First-principles data

Within DFT-r2SCAN, a Pb-on-Al substitution (Pb_Al) in AlCV2 MAX phase (space group No. 194) (1/8 substitution) (remark: doubtful) is found to have a ΔE_sub of 1.87 eV.
Within DFT-PBE, substitutional Pt (Pt_Cu) in fcc Cu (1/27 substitution) is found to have a ΔE_sub of -0.69 eV.